At the r2SCAN level, monoclinic Cs2S4Sn2Sr (100) (C2/m, no. 12) (t_film = 7.9 Å) shows an EA of 2.81 eV. At the HSE06 level, orthorhombic BaCuGa2 (Cmcm, no. 63) shows an electronic density of states near the Fermi level (within about 0.2 eV) of 0.390 states/eV per atom. At the LDA level, tetragonal ordered Zr0.25Ti0.75N (100) (I4/mmm, no. 139) (t_film = 6.5 Å) shows an electronic density of states near the Fermi level (within about 0.2 eV) of 0.378 states/eV per atom. At the rev-vdW-DF2 level, the Pt_Ni[0] defect (site 4 of 4) in orthorhombic Mn2Ni9Pt (Cmmm, no. 65) (relative to the pure elements, supercell of 24 atoms) (remark: doubtful: it includes the strain energy of another functional's geometry) shows a formation energy E_f of -0.12 eV. At the r2SCAN+D3(BJ)+SOC level, a neutral Pd-on-Pt antisite (3-fold site) in Pt2Pd4GeSi2 (P1) (27-atom cell, from the pure elements) (remark: doubtful: it includes the strain energy of another functional's geometry) shows a formation energy E_f of -0.23 eV. According to revTPSS, tetragonal OScTi (P4/nmm, no. 129) has an electronic density of states near the Fermi level (within about 0.4 eV) of 0.820 states/eV per atom. According to mBJ, the P_N defect in rhombohedral HfMgN2 (R-3m, no. 166) (1 in every 14 substituted) has a calculated largest E_g near the Fermi energy of 1.812 eV and a calculated gap between the highest occupied and lowest unoccupied levels of 1.812 eV. At the HSE06 level, the B_i[0] defect in tetragonal HfPt9Zn2 (P4/mmm, no. 123) (relative to the pure elements, supercell of 24 atoms) (remark: doubtful: it includes the strain energy of another functional's geometry) shows a formation energy E_f of -0.64 eV. According to r2SCAN, the Ir_Si defect in D03 Fe3Si (1 in every 8 substituted) has a unit-cell parameter a of 5.662 Å, a mean dopant-site bond length (CN = 8) of 2.494 Å and a relative change in volume per atom of 2.198 %. According to r2SCAN+rVV10, hexagonal Co3Nb2Sn (P6_3/mmc, no. 194) has a ΔH_f of 0.00 eV/atom. At the r2SCAN level, orthorhombic MgNi5P2 (010) (Immm, no. 71) (t_film = 15.9 Å) shows a work function φ of 4.07 eV. At the LDA level, Ir substituting for Pb in galena (PbS) (Fm-3m) (12.5% Ir) shows a calculated gap between the highest occupied and lowest unoccupied levels of 0.000 eV. At the HSE06 level, orthorhombic ordered GaP0.2As0.6Sb0.2 (010) (Imm2, no. 44) (t_film = 6.1 Å) (remark: doubtful: it includes the strain energy of another functional's geometry) shows a surface formation energy of 0.69 J/m². At the mBJ level, F substituting for O (3-fold site) in grattarolaite (Fe3PO7) (R3m) (14.3% F) (remark: not the ground state) shows a total spin moment per cell of 14 Bohr magnetons and a largest single-site spin moment (m_max) of 4.120 Bohr magnetons. According to SevenNet-l3i5 (machine-learned potential), the Rh_Pt[0] defect in tetragonal MoPt4Rh4 (I4/mmm, no. 139) (relative to the pure elements, supercell of 27 atoms) has a formation energy E_f of 0.04 eV. According to PBEsol+SOC, trigonal Al2C2La (P-3m1, no. 164) has an electronic density of states near the Fermi level (within about 0.2 eV) of 0.256 states/eV per atom. At the PBEsol level, a neutral Rh vacancy (site 1 of 3) in La2Rh4AgAs3 (P-4m2) (30-atom cell) (remark: doubtful: it relaxed to a cell whose proportions differ from the given one's by over 8%) shows an electronic density of states near the Fermi level (within about 0.4 eV) of 0.554 states/eV per atom. At the PBEsol level, Mn3Rh2Se8 (C2/m) (remark: not the ground state) shows an electronic density of states near the Fermi level (within about 0.4 eV) of 0.482 states/eV per atom, an electron spin polarization in an energy window around E_F of -12.93 % and a largest single-site spin moment (m_max) of 4.111 Bohr magnetons. According to HLE17, Cr2Cu2SbS6 (C2/m) has a largest single-site spin moment (m_max) of 3.279 Bohr magnetons. According to r2SCAN, the Cl_I defect (6-fold site) in orthorhombic AgHgIS (Pmma, no. 51) (1 in every 8 substituted) has a unit-cell parameter a of 10.02 Å, a b-axis length of 4.644 Å, a unit-cell parameter c of 10.10 Å, a mean dopant-site bond length (CN = 6) of 3.190 Å and a relative change in volume per atom of -1.588 %. According to r2SCAN, tetragonal BeCd2SeTe2 (100) (I-4m2, no. 119) (t_film = 8.5 Å) has an EA of 3.60 eV. At the r2SCAN level, monoclinic ordered PbS0.25Te0.75 (100) (C2/m, no. 12) (t_film = 7.3 Å) shows a valence band maximum below the vacuum level of 5.19 eV. At the r2SCAN level, the Ga_Ge defect in tetragonal GeTi3 (I4/mmm, no. 139) (1 in every 9 substituted) shows an electronic density of states near the Fermi level (within about 0.4 eV) of 0.981 states/eV per atom. According to PBEsol, tetragonal Ag4Au5Pt (P4/mmm, no. 123) has an electronic density of states near the Fermi level (within about 0.2 eV) of 0.302 states/eV per atom. According to HSE06, tetragonal BaCaZn (110) (P4/mmm, no. 123) (t_film = 5.5 Å) has a calculated E_g of 0.00 eV. According to PBEsol, monoclinic Ge5Si (100) (P2_1, no. 4) (film thickness: 11.8 Å, termination: H) has a surface energy γ relative to the bulk crystal and gas-phase H2 of 0.336 J/m². According to r2SCAN, monoclinic PdPtSe3Te (Pc, no. 7) (remark: doubtful: it includes the strain energy of another functional's geometry) has a ΔH_f of -0.29 eV/atom. According to HSE06, the (010) surface of Ti6VRh5 (Cmmm) (19.3 Å film) (remark: doubtful: it includes the strain energy of another functional's geometry) has a surface formation energy of 1.95 J/m². At the r2SCAN level, trigonal Cu4GaPd7 (10-10) (P-3m1, no. 164) (t_film = 3.7 Å) shows a surface formation energy of 1.71 J/m². At the rVV10 level, PoBiBr (P3m1) (remark: without LO-TO splitting) shows a maximum zone-center phonon frequency (no LO-TO splitting) of 133 cm-1. At the PBEsol level, the Ti_Ta[0] defect in tetragonal CoTa2Ti2 (I4/mmm, no. 139) (25 atoms per supercell) shows an electronic density of states near the Fermi level (within about 0.4 eV) of 1.182 states/eV per atom, an electron spin polarization in an energy window around E_F of -1.38 % and a largest single-site spin moment (m_max) of 0.379 Bohr magnetons. According to HSE06, rhombohedral ClF2K (11-20) (R-3m, no. 166) (t_film = 8.6 Å) has a valence band maximum below the vacuum level of 7.58 eV.